Computed values

Within r2SCAN+rVV10, CuCsCl6 in No. 2 is found to have an energy separation between the two highest valence bands of 0.40 eV.

Ge3TeSe2 in No. 156 was studied in r2SCAN+rVV10, where its energy separation between the two highest valence bands equals 0.49 eV.

TiBaS3 in No. 9 was studied in r²SCAN, where its energy separation between the two highest valence bands equals 0.19 eV.

Within r²SCAN, Bi2C3O9 in No. 199 is found to have an energy separation between the two highest valence bands of 0.03 eV.